Compound	Symmetry	Functional	Theoretical VBM–CBM gap [eV]
ordered In1.5Ga0.5NAs	Cmm2	DFT (PBE)	0.00